r²SCAN gives K3SbS2F4 (space group C2) an enthalpy of formation of -2.16 eV atom⁻¹.
r²SCAN+rVV10 predicts that FeCl2F (space group Immm) has an enthalpy of formation of -1.64 eV atom⁻¹.
r²SCAN+rVV10 predicts that B14Se5 (space group P1) has an enthalpy of formation of -0.08 eV atom⁻¹.
r²SCAN predicts that cubic SrVO3 (space group Pm-3m) has an enthalpy of formation of -3.04 eV atom⁻¹.
As measured, Cs2ThCl6 (P-3m1) has a formation enthalpy of -508.7 kcal/mol (298 K, solution calorimetry). r²SCAN gives Cs2ThCl6 (space group Fm-3m) an enthalpy of formation of -2.48 eV atom⁻¹.
r²SCAN gives Rb2Li4UO6 (space group P-3m1) an enthalpy of formation of -2.30 eV atom⁻¹.
r²SCAN gives KCuCdS2 (space group I-4m2) an enthalpy of formation of -0.79 eV atom⁻¹.
r²SCAN predicts that RbYbPt5 (space group P4/mmm) has an enthalpy of formation of -0.38 eV atom⁻¹.
r²SCAN gives MoAl4 (space group Cm) an enthalpy of formation of -0.26 eV atom⁻¹.
HSE06 predicts that Ba2CuAgBi2 (space group P-6m2) has an enthalpy of formation of -0.75 eV atom⁻¹.
r²SCAN predicts that Hf3Ag4Sn4 (space group P-43m) has an enthalpy of formation of -0.01 eV atom⁻¹.
GGA-PBE predicts that GdMgNiSn (space group F-43m) has an enthalpy of formation of -0.29 eV atom⁻¹.
In the lab, CaMgSiO4 (monticellite, Pnma) shows a formation enthalpy of -540.6 kcal/mol (298 K). r²SCAN predicts that calcium magnesium orthosilicate (CaMgSiO4) (space group C2/c) has an enthalpy of formation of -3.17 eV atom⁻¹.
GGA-PBE predicts that GdAgTl (space group P63/mmc) has an enthalpy of formation of -0.31 eV atom⁻¹.
r²SCAN+rVV10 predicts that Rb2Bi2TiS6 (space group P-31m) has an enthalpy of formation of -1.06 eV atom⁻¹.
r²SCAN predicts that Cs2RbBiF6 (space group Fm-3m) has an enthalpy of formation of -2.82 eV atom⁻¹.